Calculated properties

GW (G0W0 from r2SCAN) run on BeSO4 [I-4], start: r²SCAN finished: calculated electronic band gap = 11.08 eV
hybrid DFT (HSE06) run on Y4Ce3O12 [P1] finished: calculated electronic band gap = 3.88 eV